First-principles data

compound; space group; case; theory; result
cubic Ta3Sn; Pm-3n; Cu_Ta defect, sublattice concentration 1/24; HSE06; ΔE_sub 0.8 eV
Y19ZrIn12; C2; -; r2SCAN+SOC; DOS near EF (about ±0.4 eV) 0.808 states/eV per atom